crystal, system, functional, remark, result
clean (0001) facet of Co, "reaction Ru(tmm)(CO)3 → C7H5O3Ru* + H* (by C-H scission; Ru(tmm)(CO)3 = tricarbonyl(trimethylenemethane)ruthenium) at a full inhibitor layer of butanal (bound by butanal → C4H7O* + ½ H2; 6.1 per nm²), less one molecule per cell,, 1.47 nm² cell, gas at 10 Pa", transition-state theory on optB88-vdW//r2SCAN+rVV10, "not checked against measurements; an unconfirmed saddle; assumes that the H is carried off; the inhibitors move aside, over an unknown barrier; the reference layer relaxed to a lower form; the top may be a constrained point on the way into the layer; with estimated vibrations", "log₁₀ of the net reaction rate per surface site (s⁻¹) at 150 °C, side reactions ignored -19.0; log₁₀ of the net reaction rate per surface site (s⁻¹) at 250 °C, side reactions ignored -15.6; log₁₀ of the net reaction rate per surface site (s⁻¹) at 350 °C, side reactions ignored -13.3"
H-terminated Si0.5Ge0.5(100)-(2×1) (one H per dimer atom), "reaction Ge-H* + RuO4 → Ge-(RuO4·H)*, 1.22 nm² cell, gas at 10 Pa", transition-state theory on optB88-vdW//r2SCAN+rVV10, "r2SCAN+rVV10 missed its lab check on sticking probabilities; a lower, reacted state exists; one random arrangement of the alloy; with estimated vibrations", base-10 logarithm of the unimolecular rate constant from the adsorbed state in s⁻¹ at 250 °C 11.8
"hydroxylated monoclinic HfO2(-111), with 2.3 terminal OH and 2.3 bridging OH per nm²", "MoCl5 adsorbed on a full inhibitor layer of (dimethylamino)trimethylsilane (bound by SiMe3(NMe2) + H* → SiC3H9* + C2H7N; 3.1 per nm²), less one molecule per cell,, 1.31 nm² cell", transition-state theory on HSE06-D3(BJ)//r2SCAN+rVV10, not checked against measurements; the reference layer relaxed to a lower form; with estimated vibrations, activation energy of non-dissociative desorption at 400 °C (Arrhenius) 1.58 eV; base-10 logarithm of the rate constant for desorption of the intact molecule in s⁻¹ at 250 °C 3.9; base-10 logarithm of the rate constant for desorption of the intact molecule in s⁻¹ at 400 °C 7.3; base-10 logarithm of the rate constant for desorption of the intact molecule in s⁻¹ at 550 °C 9.5
amorphous Al2O3 with 7.2 OH/nm², "reaction C5H7O2* + H2O → Hacac + OH* at a full inhibitor layer of acetylacetone (enol) (bound by Hacac + OH* → C5H7O2* + H2O; 3.6 per nm²), 1.11 nm² cell", r2SCAN+rVV10, this method missed its lab check on layers' densities and losses; one patch of a glass that a learned potential made; the gaseous product is hardly bound there; the slab has a lower form, "ΔE, separated reactants → adsorbed products 0.32 eV"
clean (110) facet of W, "H2 adsorbed on a full inhibitor layer of ethanethiol (bound by EtSH → C2H5S* + ½ H2; 6.1 per nm²), 1.48 nm² cell", transition-state theory on optB88-vdW//r2SCAN+rVV10, r2SCAN+rVV10 missed its lab check on layers' densities and losses, base-10 logarithm of the rate constant for desorption of the intact molecule in s⁻¹ at 150 °C 11.3; base-10 logarithm of the rate constant for desorption of the intact molecule in s⁻¹ at 250 °C 11.2; base-10 logarithm of the rate constant for desorption of the intact molecule in s⁻¹ at 350 °C 11.2; base-10 logarithm of the rate constant for desorption of the intact molecule in s⁻¹ at 450 °C 11.1
clean (110) facet of Ta, "inhibitor layer of aniline (bound by aniline → C6H6N* + ½ H2), 1.23 nm² cell, 0.8 molecules per nm²", r2SCAN+rVV10, -, "mean d(N-Ta) of the bonds to the surface 2.20 angstrom; mean d(C-Ta) of the bonds to the surface 2.42 angstrom; mean net Bader charge of the largest adsorbed fragment per molecule -2.19 e; supercell dipole moment change from the uninhibited surface, positive when the positive end points to the vacuum 0.60 e Å"
clean TiN(100) surface, "bis(ethylcyclopentadienyl)ruthenium adsorbed on a full inhibitor layer of iodoethane (bound by EtI → C2H5* + I*; 1.7 per nm²), 1.78 nm² cell, gas at 10 Pa", transition-state theory on rev-vdW-DF2//r2SCAN+rVV10, not checked against measurements; with estimated vibrations, "log10 of the equilibrium fractional coverage by the intact molecule at 250 °C, ignoring reactions -0.1"
"β-Si3N4(0001) with 6.0 OH and 6.0 NH per nm², carrying the product of O-H* + Ru(cymene)(chd) → O-Ru(cymene)(chd·H)*", "reaction Ru(cymene)(chd·H)* + H2 → RuH(cymene)(chd·H)* + H* (with that H on an atom that held the fragment), 1.50 nm² cell, gas at 10 Pa", transition-state theory on r2SCAN+rVV10, not checked against measurements; a lower path may exist; the slab has a lower form; with estimated vibrations, "log₁₀ of the Arrhenius prefactor for the surface reaction starting from the adsorbed state, in s⁻¹, at 250 °C 13.2; base-10 logarithm of the unimolecular rate constant from the adsorbed state in s⁻¹ at 250 °C 2.1"
bare Pt(111), "reaction C6H15O3Si* + H2 → Si(nPr)(OMe)3 + H* at a full inhibitor layer of trimethoxy(propyl)silane (bound by Si(nPr)(OMe)3 → SiC6H15O3* + ½ H2; 1.8 per nm²), 1.67 nm² cell, gas at 10 Pa", transition-state theory on rev-vdW-DF2//r2SCAN+rVV10, r2SCAN+rVV10 missed its lab check on layers' densities and losses, kB T² d ln k_des/dT for the gaseous product at 250 °C 0.99 eV; log10 of the desorption rate constant of the gaseous product in s⁻¹ at 250 °C 9.0
clean (0001) facet of Ru, "reaction [C4H11O3Si]* + HfCl4 → Cl* + [C4H11O3Si]HfCl3* at a full inhibitor layer of butyltrihydroxysilane (bound by Si(nBu)(OH)3 → SiC4H11O3* + ½ H2; 5.1 per nm²), less one molecule per cell,, 1.57 nm² cell, gas at 10 Pa", transition-state theory on r2SCAN+rVV10, "not checked against measurements; a higher saddle may lie on the way; from a constrained structure, not a true saddle; the product can fall back, so it assumes a further step that takes 1 s; the reference layer relaxed to a lower form; the top may be a constrained point on the way into the layer; with estimated vibrations", "log₁₀ of the net reaction rate per surface site (s⁻¹) at 150 °C, side reactions ignored -4.1; log₁₀ of the net reaction rate per surface site (s⁻¹) at 250 °C, side reactions ignored -5.7; log₁₀ of the net reaction rate per surface site (s⁻¹) at 350 °C, side reactions ignored -6.9"
amorphous SiO2 with 4.1 OH/nm², "reaction O-H* + Co(iPr-amd)2 → O-Co(iPr-amd)* + HiPr-amd (Co(iPr-amd)2 = bis(N,N'-diisopropylacetamidinato)cobalt) at a full inhibitor layer of (dimethylamino)trimethylsilane (bound by SiMe3(NMe2) + H* → SiC3H9* + C2H7N; 2.8 per nm²), 1.45 nm² cell", rev-vdW-DF2//r2SCAN+rVV10, "not checked against measurements; a higher saddle may lie on the way; from a constrained structure, not a true saddle; one patch of a glass that a learned potential made; the slab has a lower form; the true top may be higher", "transition-state energy relative to the separated reactants 2.09 eV; transition-state energy relative to the adsorbed state 2.81 eV; ΔE‡ shift of the TS level by the inhibitor (inhibited − uninhibited, best site on each) 2.83 eV"
"Si(100)-(2×1), with one H on each dimer atom, carrying the product of Si-H* + Ru(C6H6)(chd) → Si-Ru(C6H6)(chd·H)*", "H2 adsorbed, 1.18 nm² cell", HSE06-D3(BJ)//r2SCAN+rVV10, not checked against measurements, "adsorption energy for molecular (undissociated) adsorption, negative if favorable -0.10 eV"